When an In atom (neighbours O at 2.06, 2.10, 2.10, 2.18 and 2.21 Å; nearest metal In at 3.17 Å; 4.57 Å from the defect) at an O vacancy (charge +1; the missing O was bonded to 2 In and 1 Ga; nearest metals In at 1.9 Å, In at 2.0 Å, Ga at 2.6 Å, Ga at 2.7 Å and In at 3.5 Å) in a-InGaZnO$_4$ is calculated with HSE06 on r2SCAN geometries (remark: a learned potential made the glass), the net s spin on the atom (in its PAW sphere) is 0.001 electrons, the net p spin on the atom (in its PAW sphere) is 0.000 electrons and the net d spin on the atom (in its PAW sphere) is 0.000 electrons.